| Crystal | Space group | Method | Remark | Energy of mixing from Hf2Ti2Al3 and Hf2Mn2Al3 in the P6/mmm structure [meV/atom] |
|---|---|---|---|---|
| Hf2TiMnAl3 intermetallic | P6mm | LDA | doubtful | -39.94 |